Computed values

We ran r2SCAN+rVV10 on Na/F co-doped SrZrO3 perovskite (1 Na replacing Sr and 1 F replacing O per 8 f.u.) (lowest arrangement found, stress-free, space group Pm) (remark: not checked against measurements) and found that its effective coordination number (ECN) of sodium is 5.9, its maximum Na displacement from the ideal position is 0.11 angstrom, its average distance from Zr to its bonded neighbors is 2.093 angstrom, its smallest nearest-neighbor distance around Zr is 2.023 angstrom, its effective coordination number (ECN) of zirconium is 5.9 and its maximum Zr displacement from the ideal position is 0.10 angstrom.

We ran r2SCAN+rVV10 on Na/Ta co-doped SrTiO3 perovskite (1 Na replacing Sr and 1 Ta replacing Ti per 8 f.u.) (one quasi-random cell, stress-free, space group Cm) (remark: not checked against measurements) and found that its effective coordination number (ECN) of sodium is 10.3, its maximum Na displacement from the ideal position is 0.19 angstrom, its average distance from Ti to its bonded neighbors is 1.947 angstrom, its smallest nearest-neighbor distance around Ti is 1.866 angstrom, its effective coordination number (ECN) of titanium is 5.8 and its maximum Ti displacement from the ideal position is 0.12 angstrom.